Simulation summary

We ran r2SCAN+rVV10 on one CH4 molecule in normal-density SiO₂ continuous random network generated by bond switching (at one supercell's bottleneck, ringed by 7 Si and 7 O atoms and centred 2.29 Å from the nearest atom of the empty host, with a closest H–O contact of 2.18 Å) (remark: the glass is a bond-switching model) and found that its length of the hop over the barrier is 5.2 Å, its largest net move of an atom of the glass in the hop over the barrier is 0.3 Å, its barrier of that single hop from its shallower side (at coarser settings) is 1.11 eV and its barrier of that single hop from its deeper side (at coarser settings) is 1.58 eV.
When one NH3 molecule in amorphous organosilicate dielectric (SiCOH) averaging 0.67 methyl groups per silicon atom (simulated as Si₂₇C₁₈O₄₅H₅₄) (in the limiting constriction of one cell, whose centre lies 1.89 Å from the nearest atom of the undistorted network, shortest contact 1.87 Å for H···H) is calculated with r2SCAN+rVV10 (remark: the glass is a bond-switching model; a lower path may be missing), the length of the hop over the barrier is 5.9 Å, the largest net move of an atom of the glass in the hop over the barrier is 1.9 Å, the barrier of that single hop from its shallower side (at coarser settings) is 0.53 eV and the barrier of that single hop from its deeper side (at coarser settings) is 0.66 eV.